{"formula": "amorphous InGaZnO4 generated with a cooling rate of 3 K/ps", "case": "In atom (with a share of the trapped electrons; neighbours O at 2.08, 2.26, 2.27 and 2.49 Å; nearest metal Ga at 2.61 Å; 1.78 Å from the defect) at an O vacancy (charge 0; the missing O was bonded to 1 In, 1 Ga and 1 Zn; nearest metals Ga at 1.5 Å, Zn at 1.8 Å, In at 1.8 Å, In at 3.4 Å and Zn at 3.4 Å)", "xc": "r2SCAN ΔSCF", "remark": "not checked against measurements; a learned potential made the glass", "In 3d core-level shift (CLS) from the mean In binding energy in the pristine film [eV]": -0.15}